Relaxed structures from a DFT study of an ordered alloy with Se on 1 of 16 W sites in W (Im-3m); neutral W15Se cell of symmetry Pm-3m, in tension along [100]

They can include metastable forms, forms that only their symmetry keeps from distorting, and reference structures, such as a clean host or a free molecule. Many lattices were held, and may come from another functional.

The crystal with its guest (W15Se), relaxed in r2SCAN with the lattice free:
{"group": "Pm-3m", "cell": {"a": 6.332}, "sites": [["Se", "1a", 0, 0, 0], ["W", "1b", 0.5, 0.5, 0.5], ["W", "3c", 0, 0.5, 0.5], ["W", "3d", 0, 0, 0.5], ["W", "8g", 0.2508, 0.2508, 0.2508]]}

The crystal with its guest (W15Se), relaxed in r2SCAN with its tensile strain held at 1% and its other strains free:
{"group": "P4/mmm", "cell": {"a": 6.313, "c": 6.395}, "sites": [["Se", "1a", 0, 0, 0], ["W", "1b", 0, 0, 0.5], ["W", "1c", 0.5, 0.5, 0], ["W", "1d", 0.5, 0.5, 0.5], ["W", "2e", 0, 0.5, 0.5], ["W", "2f", 0, 0.5, 0], ["W", "8r", 0.2507, 0.2507, 0.2509]]}

The crystal with its guest (W15Se), relaxed in r2SCAN with its tensile strain held at 2.5% and its other strains free:
{"group": "P4/mmm", "cell": {"a": 6.285, "c": 6.49}, "sites": [["Se", "1a", 0, 0, 0], ["W", "1b", 0, 0, 0.5], ["W", "1c", 0.5, 0.5, 0], ["W", "1d", 0.5, 0.5, 0.5], ["W", "2e", 0, 0.5, 0.5], ["W", "2f", 0, 0.5, 0], ["W", "8r", 0.2507, 0.2507, 0.2512]]}

The crystal with its guest (W15Se), relaxed in r2SCAN with its tensile strain held at 5% and its other strains free:
{"group": "P4/mmm", "cell": {"a": 6.238, "c": 6.649}, "sites": [["Se", "1a", 0, 0, 0], ["W", "1b", 0, 0, 0.5], ["W", "1c", 0.5, 0.5, 0], ["W", "1d", 0.5, 0.5, 0.5], ["W", "2e", 0, 0.5, 0.5], ["W", "2f", 0, 0.5, 0], ["W", "8r", 0.2505, 0.2505, 0.2516]]}

The crystal with its guest (W15Se), relaxed in r2SCAN with its tensile strain held at 7.5% and its other strains free:
{"group": "P4/mmm", "cell": {"a": 6.19, "c": 6.807}, "sites": [["Se", "1a", 0, 0, 0], ["W", "1b", 0, 0, 0.5], ["W", "1c", 0.5, 0.5, 0], ["W", "1d", 0.5, 0.5, 0.5], ["W", "2e", 0, 0.5, 0.5], ["W", "2f", 0, 0.5, 0], ["W", "8r", 0.2503, 0.2503, 0.2521]]}

The crystal with its guest (W15Se), relaxed in r2SCAN with its tensile strain held at 10% and its other strains free:
{"group": "P4/mmm", "cell": {"a": 6.141, "c": 6.965}, "sites": [["Se", "1a", 0, 0, 0], ["W", "1b", 0, 0, 0.5], ["W", "1c", 0.5, 0.5, 0], ["W", "1d", 0.5, 0.5, 0.5], ["W", "2e", 0, 0.5, 0.5], ["W", "2f", 0, 0.5, 0], ["W", "8r", 0.2502, 0.2502, 0.2527]]}

The crystal with its guest (W15Se), relaxed in r2SCAN with its tensile strain held at 12.5% and its other strains free:
{"group": "P4/mmm", "cell": {"a": 6.09, "c": 7.124}, "sites": [["Se", "1a", 0, 0, 0], ["W", "1b", 0, 0, 0.5], ["W", "1c", 0.5, 0.5, 0], ["W", "1d", 0.5, 0.5, 0.5], ["W", "2e", 0, 0.5, 0.5], ["W", "2f", 0, 0.5, 0], ["W", "8r", 0.2502, 0.2502, 0.2532]]}

The crystal with its guest (W15Se), relaxed in r2SCAN with its tensile strain held at 17.5% and its other strains free:
{"group": "P4/mmm", "cell": {"a": 5.97, "c": 7.44}, "sites": [["Se", "1a", 0, 0, 0], ["W", "1b", 0, 0, 0.5], ["W", "1c", 0.5, 0.5, 0], ["W", "1d", 0.5, 0.5, 0.5], ["W", "2e", 0, 0.5, 0.5], ["W", "2f", 0, 0.5, 0], ["W", "8r", 0.2509, 0.2509, 0.2535]]}

The crystal with its guest (W15Se), relaxed in r2SCAN with its tensile strain held at 16.25% and its other strains free:
{"group": "P4/mmm", "cell": {"a": 6.003, "c": 7.361}, "sites": [["Se", "1a", 0, 0, 0], ["W", "1b", 0, 0, 0.5], ["W", "1c", 0.5, 0.5, 0], ["W", "1d", 0.5, 0.5, 0.5], ["W", "2e", 0, 0.5, 0.5], ["W", "2f", 0, 0.5, 0], ["W", "8r", 0.2507, 0.2507, 0.2535]]}

The crystal with its guest (W15Se), relaxed in r2SCAN with its tensile strain held at 15% and its other strains free:
{"group": "P4/mmm", "cell": {"a": 6.034, "c": 7.282}, "sites": [["Se", "1a", 0, 0, 0], ["W", "1b", 0, 0, 0.5], ["W", "1c", 0.5, 0.5, 0], ["W", "1d", 0.5, 0.5, 0.5], ["W", "2e", 0, 0.5, 0.5], ["W", "2f", 0, 0.5, 0], ["W", "8r", 0.2505, 0.2505, 0.2535]]}

The crystal with its guest (W15Se), relaxed in PBEsol with the lattice free:
{"group": "Pm-3m", "cell": {"a": 6.306}, "sites": [["Se", "1a", 0, 0, 0], ["W", "1b", 0.5, 0.5, 0.5], ["W", "3c", 0, 0.5, 0.5], ["W", "3d", 0, 0, 0.5], ["W", "8g", 0.2505, 0.2505, 0.2505]]}

The crystal with its guest (W15Se), relaxed in PBEsol with its tensile strain held at 1% and its other strains free:
{"group": "P4/mmm", "cell": {"a": 6.287, "c": 6.369}, "sites": [["Se", "1a", 0, 0, 0], ["W", "1b", 0, 0, 0.5], ["W", "1c", 0.5, 0.5, 0], ["W", "1d", 0.5, 0.5, 0.5], ["W", "2e", 0, 0.5, 0.5], ["W", "2f", 0, 0.5, 0], ["W", "8r", 0.2505, 0.2505, 0.2506]]}

The crystal with its guest (W15Se), relaxed in PBEsol with its tensile strain held at 2.5% and its other strains free:
{"group": "P4/mmm", "cell": {"a": 6.257, "c": 6.464}, "sites": [["Se", "1a", 0, 0, 0], ["W", "1b", 0, 0, 0.5], ["W", "1c", 0.5, 0.5, 0], ["W", "1d", 0.5, 0.5, 0.5], ["W", "2e", 0, 0.5, 0.5], ["W", "2f", 0, 0.5, 0], ["W", "8r", 0.2505, 0.2505, 0.2508]]}

The crystal with its guest (W15Se), relaxed in PBEsol with its tensile strain held at 5% and its other strains free:
{"group": "P4/mmm", "cell": {"a": 6.209, "c": 6.621}, "sites": [["Se", "1a", 0, 0, 0], ["W", "1b", 0, 0, 0.5], ["W", "1c", 0.5, 0.5, 0], ["W", "1d", 0.5, 0.5, 0.5], ["W", "2e", 0, 0.5, 0.5], ["W", "2f", 0, 0.5, 0], ["W", "8r", 0.2503, 0.2503, 0.2512]]}

The crystal with its guest (W15Se), relaxed in PBEsol with its tensile strain held at 7.5% and its other strains free:
{"group": "P4/mmm", "cell": {"a": 6.161, "c": 6.779}, "sites": [["Se", "1a", 0, 0, 0], ["W", "1b", 0, 0, 0.5], ["W", "1c", 0.5, 0.5, 0], ["W", "1d", 0.5, 0.5, 0.5], ["W", "2e", 0, 0.5, 0.5], ["W", "2f", 0, 0.5, 0], ["W", "8r", 0.25, 0.25, 0.2515]]}

The crystal with its guest (W15Se), relaxed in PBEsol with its tensile strain held at 10% and its other strains free:
{"group": "P4/mmm", "cell": {"a": 6.111, "c": 6.937}, "sites": [["Se", "1a", 0, 0, 0], ["W", "1b", 0, 0, 0.5], ["W", "1c", 0.5, 0.5, 0], ["W", "1d", 0.5, 0.5, 0.5], ["W", "2e", 0, 0.5, 0.5], ["W", "2f", 0, 0.5, 0], ["W", "8r", 0.25, 0.25, 0.2519]]}

The crystal with its guest (W15Se), relaxed in PBEsol with its tensile strain held at 12.5% and its other strains free:
{"group": "P4/mmm", "cell": {"a": 6.058, "c": 7.094}, "sites": [["Se", "1a", 0, 0, 0], ["W", "1b", 0, 0, 0.5], ["W", "1c", 0.5, 0.5, 0], ["W", "1d", 0.5, 0.5, 0.5], ["W", "2e", 0, 0.5, 0.5], ["W", "2f", 0, 0.5, 0], ["W", "8r", 0.25, 0.25, 0.2521]]}

The crystal with its guest (W15Se), relaxed in PBEsol with its tensile strain held at 15% and its other strains free:
{"group": "P4/mmm", "cell": {"a": 5.998, "c": 7.252}, "sites": [["Se", "1a", 0, 0, 0], ["W", "1b", 0, 0, 0.5], ["W", "1c", 0.5, 0.5, 0], ["W", "1d", 0.5, 0.5, 0.5], ["W", "2e", 0, 0.5, 0.5], ["W", "2f", 0, 0.5, 0], ["W", "8r", 0.2504, 0.2504, 0.2518]]}

The crystal with its guest (W15Se), relaxed in PBEsol with its tensile strain held at 17.5% and its other strains free:
{"group": "P4/mmm", "cell": {"a": 5.93, "c": 7.41}, "sites": [["Se", "1a", 0, 0, 0], ["W", "1b", 0, 0, 0.5], ["W", "1c", 0.5, 0.5, 0], ["W", "1d", 0.5, 0.5, 0.5], ["W", "2e", 0, 0.5, 0.5], ["W", "2f", 0, 0.5, 0], ["W", "8r", 0.2509, 0.2509, 0.2513]]}

The crystal with its guest (W15Se), relaxed in PBEsol with its tensile strain held at 13.45% and its other strains free:
{"group": "P4/mmm", "cell": {"a": 6.036, "c": 7.154}, "sites": [["Se", "1a", 0, 0, 0], ["W", "1b", 0, 0, 0.5], ["W", "1c", 0.5, 0.5, 0], ["W", "1d", 0.5, 0.5, 0.5], ["W", "2e", 0, 0.5, 0.5], ["W", "2f", 0, 0.5, 0], ["W", "8r", 0.2501, 0.2501, 0.2519]]}

The crystal with its guest (W15Se), relaxed in RPBE with the lattice free:
{"group": "Pm-3m", "cell": {"a": 6.393}, "sites": [["Se", "1a", 0, 0, 0], ["W", "1b", 0.5, 0.5, 0.5], ["W", "3c", 0, 0.5, 0.5], ["W", "3d", 0, 0, 0.5], ["W", "8g", 0.2508, 0.2508, 0.2508]]}

The crystal with its guest (W15Se), relaxed in RPBE with its tensile strain held at 1% and its other strains free:
{"group": "P4/mmm", "cell": {"a": 6.374, "c": 6.457}, "sites": [["Se", "1a", 0, 0, 0], ["W", "1b", 0, 0, 0.5], ["W", "1c", 0.5, 0.5, 0], ["W", "1d", 0.5, 0.5, 0.5], ["W", "2e", 0, 0.5, 0.5], ["W", "2f", 0, 0.5, 0], ["W", "8r", 0.2508, 0.2508, 0.251]]}

The crystal with its guest (W15Se), relaxed in RPBE with its tensile strain held at 2.5% and its other strains free:
{"group": "P4/mmm", "cell": {"a": 6.345, "c": 6.553}, "sites": [["Se", "1a", 0, 0, 0], ["W", "1b", 0, 0, 0.5], ["W", "1c", 0.5, 0.5, 0], ["W", "1d", 0.5, 0.5, 0.5], ["W", "2e", 0, 0.5, 0.5], ["W", "2f", 0, 0.5, 0], ["W", "8r", 0.2508, 0.2508, 0.2512]]}

The crystal with its guest (W15Se), relaxed in RPBE with its tensile strain held at 5% and its other strains free:
{"group": "P4/mmm", "cell": {"a": 6.297, "c": 6.713}, "sites": [["Se", "1a", 0, 0, 0], ["W", "1b", 0, 0, 0.5], ["W", "1c", 0.5, 0.5, 0], ["W", "1d", 0.5, 0.5, 0.5], ["W", "2e", 0, 0.5, 0.5], ["W", "2f", 0, 0.5, 0], ["W", "8r", 0.2506, 0.2506, 0.2517]]}

The crystal with its guest (W15Se), relaxed in RPBE with its tensile strain held at 7.5% and its other strains free:
{"group": "P4/mmm", "cell": {"a": 6.248, "c": 6.872}, "sites": [["Se", "1a", 0, 0, 0], ["W", "1b", 0, 0, 0.5], ["W", "1c", 0.5, 0.5, 0], ["W", "1d", 0.5, 0.5, 0.5], ["W", "2e", 0, 0.5, 0.5], ["W", "2f", 0, 0.5, 0], ["W", "8r", 0.2503, 0.2503, 0.2521]]}

The crystal with its guest (W15Se), relaxed in RPBE with its tensile strain held at 10% and its other strains free:
{"group": "P4/mmm", "cell": {"a": 6.197, "c": 7.032}, "sites": [["Se", "1a", 0, 0, 0], ["W", "1b", 0, 0, 0.5], ["W", "1c", 0.5, 0.5, 0], ["W", "1d", 0.5, 0.5, 0.5], ["W", "2e", 0, 0.5, 0.5], ["W", "2f", 0, 0.5, 0], ["W", "8r", 0.2502, 0.2502, 0.2527]]}

The crystal with its guest (W15Se), relaxed in RPBE with its tensile strain held at 12.5% and its other strains free:
{"group": "P4/mmm", "cell": {"a": 6.145, "c": 7.192}, "sites": [["Se", "1a", 0, 0, 0], ["W", "1b", 0, 0, 0.5], ["W", "1c", 0.5, 0.5, 0], ["W", "1d", 0.5, 0.5, 0.5], ["W", "2e", 0, 0.5, 0.5], ["W", "2f", 0, 0.5, 0], ["W", "8r", 0.2502, 0.2502, 0.2532]]}

The crystal with its guest (W15Se), relaxed in RPBE with its tensile strain held at 15% and its other strains free:
{"group": "P4/mmm", "cell": {"a": 6.087, "c": 7.352}, "sites": [["Se", "1a", 0, 0, 0], ["W", "1b", 0, 0, 0.5], ["W", "1c", 0.5, 0.5, 0], ["W", "1d", 0.5, 0.5, 0.5], ["W", "2e", 0, 0.5, 0.5], ["W", "2f", 0, 0.5, 0], ["W", "8r", 0.2506, 0.2506, 0.2534]]}

The crystal with its guest (W15Se), relaxed in RPBE with its tensile strain held at 17.5% and its other strains free:
{"group": "P4/mmm", "cell": {"a": 6.02, "c": 7.512}, "sites": [["Se", "1a", 0, 0, 0], ["W", "1b", 0, 0, 0.5], ["W", "1c", 0.5, 0.5, 0], ["W", "1d", 0.5, 0.5, 0.5], ["W", "2e", 0, 0.5, 0.5], ["W", "2f", 0, 0.5, 0], ["W", "8r", 0.2511, 0.2511, 0.2531]]}

The crystal with its guest (W15Se), relaxed in RPBE with its tensile strain held at 16.25% and its other strains free:
{"group": "P4/mmm", "cell": {"a": 6.056, "c": 7.432}, "sites": [["Se", "1a", 0, 0, 0], ["W", "1b", 0, 0, 0.5], ["W", "1c", 0.5, 0.5, 0], ["W", "1d", 0.5, 0.5, 0.5], ["W", "2e", 0, 0.5, 0.5], ["W", "2f", 0, 0.5, 0], ["W", "8r", 0.2509, 0.2509, 0.2534]]}

The crystal with its guest (W15Se), relaxed in RPBE with its tensile strain held at 13.96% and its other strains free:
{"group": "P4/mmm", "cell": {"a": 6.111, "c": 7.285}, "sites": [["Se", "1a", 0, 0, 0], ["W", "1b", 0, 0, 0.5], ["W", "1c", 0.5, 0.5, 0], ["W", "1d", 0.5, 0.5, 0.5], ["W", "2e", 0, 0.5, 0.5], ["W", "2f", 0, 0.5, 0], ["W", "8r", 0.2505, 0.2505, 0.2532]]}
